Simulation summary

Formula, Case, Functional, Remark, Quadrupole coupling constant C_Q of ¹¹⁵In [MHz]
amorphous InGaZnO4 of low density (5.53 g/cm³), "In atom (bonded to 5 O; to 6 O without the defect; 3.65 Å from the defect) at an O vacancy (charge 0; the missing O was bonded to 2 In and 2 Zn; nearest metals In at 1.6 Å, In at 1.9 Å, Zn at 2.4 Å, Zn at 3.1 Å and Ga at 3.6 Å)", HSE06 on r2SCAN geometries, "such values missed their lab check, which had only other elements; a learned potential made the glass", -335